First-principles data

1. Ba3HfZr2P6 (C2/m): PET-OMat-S (machine-learned potential) volume 25.0 Å³ per atom
2. NaLiZnO₂ (sodium lithium zinc oxide) (C2/m, #12): hybrid DFT (HSE06) volume 11.6 Å³ per atom
3. TaTi₂WMo₂ intermetallic (P4/mmm, #123): MACE-MPA-0 (machine-learned potential) volume 16.4 Å³ per atom
4. HfTiSiGe (P21/m): DFT (PBEsol) volume 16.2 Å³ per atom
5. NaAuC₂ (sodium gold carbide) (P4/mmm, #123): hybrid DFT (HSE06) volume 18.7 Å³ per atom
6. ordered In₀.₃Ga₀.₅Al₀.₂P₀.₆As₀.₄ (C2, #5): GFN1-xTB (tight binding) volume 23.3 Å³ per atom
7. SbGaO₂Se (P4mm, #99): PBEsol+D3(BJ) volume 16.1 Å³ per atom
8. Zr5GaCdIn (Ima2): DFT (r2SCAN) volume 21.6 Å³ per atom
9. In₂SeS₄ (I4/m, #87): DFT (PBEsol) volume 23.6 Å³ per atom
10. Ba₂ZrMnO₆ (barium zirconium manganese oxide) (Fm3̄m, #225): LDA+U (remark: not the ground state) volume 12.7 Å³ per atom
11. ZrTaNbN (P4/nmm): r2SCAN+D3(BJ)-ATM volume 15.3 Å³ per atom
12. CoCu2In3 (C2/m): DFT (r2SCAN) volume 15.9 Å³ per atom
13. CaCo₄In₆ intermetallic (I4̄2m, #121): SevenNet-l3i5 (machine-learned potential) volume 20.0 Å³ per atom
14. ordered CdS₀.₄Se₀.₆ (Cm, #8): Stillinger-Weber (force field) volume 26.5 Å³ per atom
15. Mg2HfO4 (C2/m): SevenNet-0 (machine-learned potential) volume 13.1 Å³ per atom
16. Sr₈Ag intermetallic (I4/mmm, #139): MACE-MPA-0 (machine-learned potential) volume 49.2 Å³ per atom
17. monoclinic aluminum niobate: DFT (r2SCAN) volume 11.7 Å³ per atom
18. CaNbO3 (R3c): DFT (PBEsol) volume 12.3 Å³ per atom
19. Hf₂S₃ (hafnium sulfide) (C2/m, #12): DFT (r2SCAN) volume 19.8 Å³ per atom
20. Pb5S3Te2 (R-3m): MACE-MPA-0 (machine-learned potential) volume 30.4 Å³ per atom
21. TiCoCu₂ intermetallic (Fmmm, #69): EAM (force field) (remark: doubtful: it relaxed to a cell whose proportions differ from the given one's by over 8%) volume 12.9 Å³ per atom
22. Ba₃Cu₂Si₄ (barium copper silicide) (C2/m, #12): DFT (PBEsol) volume 24.3 Å³ per atom
23. EuHg₃ intermetallic (P6₃/mmc, #194): PET-OMat-S (machine-learned potential) (remark: not the ground state) volume 26.8 Å³ per atom
24. ordered HfTa₀.₅Nb₀.₅CrN₃ (C2, #5): MACE-MPA-0 (machine-learned potential) volume 10.6 Å³ per atom
25. magnesium peroxide (Pa3̄, #205): SevenNet-l3i5 (machine-learned potential) volume 9.8 Å³ per atom
26. ordered Cd₀.₂₅Hg₀.₇₅Se₀.₅S₀.₅ (Cmm2, #35): PET-MAD-S 1.6 (machine-learned potential) volume 27.7 Å³ per atom
27. BaRhIrSn₂ intermetallic (P4/nmm, #129): DFT (PBEsol) volume 22.7 Å³ per atom
28. Au6Mg5Cu3 (Amm2): DFT (r2SCAN) volume 16.5 Å³ per atom
29. Ba₂CuN₂ (barium copper nitride) (I4/mmm, #139): DFT (PBEsol) volume 20.6 Å³ per atom
30. Nb₅Mo₃ intermetallic (P4/mmm, #123): DFT (r2SCAN) volume 17.0 Å³ per atom
31. Cu₁₂AlAg₃ intermetallic (Immm, #71): DFT (PBEsol) (remark: doubtful: it relaxed to a cell whose proportions differ from the given one's by over 8%) volume 12.6 Å³ per atom
32. LaScPd₂Ga₂ intermetallic (P3̄m1, #164): DFT (r2SCAN) volume 20.1 Å³ per atom